First-principles data

SiO2(101) (α-cristobalite, 4.9 single silanols/nm²), band of the O-C stretch of CH3 bonded to O (mixed with the Hf-O stretch of O bonded to C and Hf; the highest in wavenumber of 3 such; one mode per cell) at the reacting site before the step O-Hf(OMe)3* → O-HfH(OMe)2* + H2C=O (earlier: Hf(OMe)4 monomer binds at O-H and loses OMe as MeOH), 1.6 nm² cell / rev-vdW-DF2 / mean length of the stretching bonds: 1.405 Å